First-principles data

According to r²SCAN+rVV10, Al2ZnTe4 (space group I-4) has a vibrational Helmholtz energy A_vib at 50 K of 29 meV per atom, a vibrational Helmholtz energy A_vib at 100 K of 23 meV per atom, a vibrational Helmholtz energy A_vib at 200 K of 0.0 meV per atom, a vibrational Helmholtz energy A_vib at 298 K of -35 meV per atom, a vibrational Helmholtz energy A_vib at 600 K of -182 meV per atom and a vibrational Helmholtz energy A_vib at 1000 K of -437 meV per atom.

At the DFT-r2SCAN level, CrB-type NiB shows an Eliashberg coupling constant λ of 0.23, a relative contribution of the three lowest phonon branches to λ of 36 %, a T_c of 0.00 K, an anisotropic T_c of 0.00 K, an electronic heat capacity coefficient renormalised by electron-phonon coupling of 1.5 mJ/(K² mol of formula units) and a density of states at the Fermi level for both spins of 0.26 per eV per atom.

According to DFT-r2SCAN, RbBS3 (space group P21/c) has an α_e of 5.27, a polaron binding energy E_pol (electron) of 87 meV, an electron polaron effective mass of 8.0 m_e, a hole Fröhlich coupling constant of 5.18, a hole-polaron binding energy E_b of 86 meV and a hole effective mass including the polaron correction of 7.3 m_e.

According to DFT-r2SCAN, Sc6Pd7Al16 (space group Fm-3m) has a mean linear thermal expansivity at 100 K of 6.6 ×10⁻⁶ K⁻¹, a mean linear thermal expansivity at 200 K of 10.4 ×10⁻⁶ K⁻¹, a mean linear thermal expansivity at room temperature of 11.6 ×10⁻⁶ K⁻¹, a mean linear thermal expansivity at 400 K of 12.1 ×10⁻⁶ K⁻¹, a mean linear thermal expansivity at 500 K of 12.4 ×10⁻⁶ K⁻¹ and a mean linear thermal expansivity at 700 K of 12.6 ×10⁻⁶ K⁻¹.